First-principles data

1. TiIr3 (No. 194), (0001) facet, 8.8 Å thick film: DFT-PBEsol surface formation energy 2.71 J/m²
2. ordered Al0.5In0.5VO4 (No. 12): MACE-MPA-0 (machine-learned potential) average volume per atom 12.9 Å^3/atom
3. Zr5Ga2Sb (No. 69), neutral Zr antisite on the Ga site, simulation box of 32 atoms: DFT-PBEsol density of states within about 0.4 eV of the Fermi energy 0.938 states/eV per atom
4. CrPd5P (P4/mmm), neutral P-on-Cr antisite, 28-atom cell: DFT-HSE06 density of states within about 0.4 eV of the Fermi energy 0.283 states/eV per atom, DOS spin polarization near EF 40.91 %, total magnetization of the cell 11.89 μB, highest spin magnetic moment among all atomic sites 3.845 μB
5. ZrInSn2 (No. 123), (110) facet, 5.5 Å thick film: DFT-r2SCAN calculated VBM–CBM gap 0.00 eV
6. Lu6IrO12 (R-3): r²SCAN+D3(BJ) formation energy per atom -3.27 eV per atom
7. MnFeAl2 (I-4m2), Ga substituting for Al (site 2 of 2), 1 in 18: DFT-r2SCAN density of states within about 0.4 eV of the Fermi energy 0.490 states/eV per atom, DOS spin polarization near EF -56.51 %, total magnetization of the cell 48.34 μB, highest spin magnetic moment among all atomic sites 3.198 μB
8. ordered CaHf0.5Zr0.5Sb2 (No. 10): DFT-r2SCAN density of states within about 0.4 eV of the Fermi energy 0.207 states/eV per atom
9. FeSi-type PtAl: DFT-HSE06 density of states within about 0.4 eV of the Fermi energy 0.184 states/eV per atom
10. ordered Sn0.1Ge0.3Si0.6 (No. 119): DFT-r2SCAN calculated largest energy gap near the Fermi level 0.484 eV, calculated energy of the lowest unoccupied state relative to the highest occupied state 0.484 eV
11. lead titanium oxide (No. 11), neutral Pb-site vacancy, 30-atom supercell, referenced to the pure elements: r²SCAN+rVV10 formation energy 4.79 eV
12. La3Te2S (No. 164): TASK density of states within about 0.2 eV of the Fermi energy 0.607 states/eV per atom
13. Sc4Pt2PdAg (No. 166), Zr dopant on a Sc site (8-fold site), site fraction 1/16: DFT-PBEsol density of states within about 0.4 eV of the Fermi energy 0.737 states/eV per atom
14. AlB2-type yttrium diboride, vanadium dopant on an Y site, site fraction 1/8: SG4 (remark: doubtful: it includes the strain energy of another functional's geometry) substitution energy 0.34 eV
15. Hf2S3Te, sheet: DFT-PBEsol valence band maximum below the vacuum level 5.14 eV
16. Ti2CrCN2 (No. 107), neutral N-site vacancy (next to 1 Cr and 5 Ti), 30-atom supercell, referenced to the pure elements: MACE-MPA-0 (machine-learned potential) (remark: not the ground state) formation energy 2.38 eV
17. cubic BaZrO3 (Pm-3m), Br substituting for O, 1 in 24: DFT-PBEsol (remark: doubtful) total magnetization of the cell 0.220 μB, highest spin magnetic moment among all atomic sites 0.024 μB
18. NaCu3ZrSe2S2 (No. 35): DFT-r2SCAN (remark: doubtful: the cell is unstable against strain in DFT) arithmetic mean of the Voigt and Reuss shear moduli 12.11 GPa, modulus of elasticity (Hill average) 33.30 GPa, νH 0.375, isotropic aggregate VP 3.706 km/s, speed of sound (shear waves, polycrystal) 1.656 km/s, elastic Debye temperature θD 198.4 K
19. Nb2Ru, film with its surfaces parallel to the (001) planes, about 10 Å thick, with aluminum in place of the outermost niobium: DFT-r2SCAN density of states within about 0.2 eV of the Fermi energy 0.464 states/eV per atom
20. Nb3Ni2 (I4/mmm), (110) surface, 6.8 Å film: DFT-PBEsol vacuum work function 4.51 eV
21. NbNiB (P-62m), Hf substituting for Nb, 1 in 9: SOGGA (remark: doubtful: the average over energy may be far from the value at the Fermi level itself, and can even change the other way) density of states within about 0.4 eV of the Fermi energy 0.627 states/eV per atom
22. Fe5Si3 (P63/mcm), Pd substituting for Si, 8.33% Pd: DFT-PBEsol a-axis lattice constant 6.687 angstrom, lattice parameter c 4.621 angstrom, average distance from the dopant site to its 11 nearest neighbors 2.521 angstrom, relative variation of the volume per atom 2.471 %
23. BaC2 (C2/c), (010) surface, 4.7 Å film: DFT-PBEsol surface formation energy 0.60 J/m²
24. Sr2Ca2In2N (No. 141), (110) facet, 5.5 Å thick film: DFT-HSE06 (remark: doubtful: it includes the strain energy of another functional's geometry) surface formation energy 0.82 J/m²